Computed values

[PET-OMat-S (machine-learned potential)] NiAlS2 [I-42d]: formation energy from the elements = -0.7 eV per atom
[r2SCAN+rVV10] Sc4O [Pm-3m], substitutional Hf on the Sc site (Hf_Sc) (12-fold site), 1 in every 32 substituted: substitution energy = 0.0 eV
[DFT-PBEsol] HC2N3 (1 1 0) surface [Cmc21], 11.6 Å slab: ionisation energy = 6.6 eV
[DFT-r2SCAN] SrFeRuO6 [P312]: transverse elastic wave velocity in the polycrystal = 3.150 km/s, θD^el = 444.3 K
[mBEEF] TaSe2H [R3m], two-dimensional structure, layer count 1: ionisation energy = 6.6 eV
[optPBE-vdW] LaAg3Zn2 [P6/mmm], neutral Ag-on-Zn antisite defect (Ag_Zn), 36-atom supercell, elemental reference states (remark: doubtful: it includes the strain energy of another functional's geometry): E_f = 0.4 eV
[DFT-r2SCAN] Ir4MgZnAl2 [I4/mmm]: N(E) within ~0.4 eV of EF = 0.320 states/eV per atom, arithmetic mean of the Voigt and Reuss shear moduli = 121.4 GPa, Young's modulus (Voigt–Reuss–Hill average) = 308.2 GPa, Ir2ZnAl–Ir2MgAl mixing energy (P4/mmm endmembers as reference) = -4.964 meV atom⁻¹, VRH Poisson's ratio = 0.269, aggregate compressional wave velocity VP = 5.275 km/s
[DFT-HSE06] Am2AsP [P4/mmm]: N(E) within ~0.4 eV of EF = 0.565 states/eV per atom, spin polarization around the Fermi energy = 91.61 %, maximum atom-resolved spin moment = 6.014 μ_B
[HISS] WCuAl (11-20) surface [P3112], 8.8 Å slab (remark: doubtful: it includes the strain energy of another functional's geometry): γ_surf = 2.3 J m⁻²
[HSE12s] CaRuCoAs2 (1 0 0) surface [I-4m2], 7.9 Å slab: vacuum work function = 4.3 eV
[DFT-r2SCAN] PtCu3 [Pm-3m], Be substituting for Pt, 1 in 8 (remark: doubtful: it includes the strain energy of another functional's geometry): substitution energy = 0.6 eV
[DFT-r2SCAN] HfB (1 0 0) surface [Cmcm], 10.5 Å slab: N(E) within ~0.2 eV of EF = 0.401 states/eV per atom
[DFT-r2SCAN] InGa5Sb3Bi2As [Pmm2]: N(E) within ~0.4 eV of EF = 0.043 states/eV per atom, InGa5Sb3As3–InGa5Sb3Bi3 mixing energy (Pmm2 endmembers as reference) = 6.869 meV atom⁻¹
[DFT-HSE06] MgSc2Hf (11-20) surface [R-3m], 11.1 Å slab: computed band gap = 0.0 eV
[DFT-HSE06] Sc2SiSe [R-3m], (11-20) surface, 3.8 Å film: computed minimum vertical band gap = 1.028 eV
[DFT-PBEsol] Ta3Mo4, (001) thin film, film thickness ~11 Å, {100}-oriented with respect to the parent cubic axes, Nb in place of the outermost Mo: vacuum work function = 4.1 eV
[DFT-r2SCAN] MgYSc (1 0 0) surface [P4/nmm], 6.7 Å slab: N(E) within ~0.2 eV of EF = 1.477 states/eV per atom
[mBEEF] ZrW2O8 [P-3m1], two-dimensional structure, layer count 1: ionisation energy = 9.5 eV
[PET-MAD-S 1.6 (machine-learned potential)] Sr4MgIn3 [R-3m]: formation energy from the elements = -0.4 eV per atom
[MACE-MPA-0 (machine-learned potential)] MoIr3Al2 [P4/mmm] (remark: without LO-TO splitting): highest phonon wavenumber at q = 0 (without LO–TO splitting) = 356 cm-1
[PET-OMat-S (machine-learned potential)] CaPtGe [P-62m]: bulk modulus K = 85 GPa
[DFT-r2SCAN] Sr2CuO2Cl [R-3m], Br substituting for Cl, 1 in 4: computed largest spacing between adjacent energy levels near the Fermi level = 2.847 eV, computed occupied-unoccupied gap = 2.847 eV
[GAM] Mg2Al2S2Se3, neutral Al-on-Mg antisite defect (Al_Mg) in a sheet, 36-atom supercell, elemental reference states (remark: doubtful: it includes the strain energy of another functional's geometry): E_f = 2.6 eV
[r2SCAN+rVV10] Mg2Hg4MnZnTe8 [I-42m]: magnetic moment per atom = 0.3 Bohr magnetons per atom